Simulation summary

## SnV(10-10) [P6/mmm], film 12.5 angstroms in thickness
HSE results
density of states N(E) averaged over approximately E_F ± 0.2 eV: 0.452 states/eV per atom

## ordered Ba0.5Sr0.5MnF6 [R-3m]
GGA-PBEsol results
bulk modulus: 60 GPa

## N2Y3 [R-3m]
PET-OMat-S (machine-learned potential) results
volume per atom: 18.6 A^3/atom

## AlAs5Ga6Sb2 [P1], Se_Sb defect (next to 3 Al and 1 Ga), 1 in every 6 substituted
r²SCAN+SOC results
remark: doubtful: it includes the strain energy of another functional's geometry
substitution energy E_sub: -0.68 eV